Calculated properties

| Formula | System | Method | Static ε_r |
|---|---|---|---|
| LT-GePtTi | +3% biaxial strain in the (110) plane, other dimensions held | DFT-r2SCAN | 24.6 |
| K2NiF4-type Ba2O4Sn | +1.6% biaxial strain in the (001) plane | DFT-r2SCAN | 19.4 |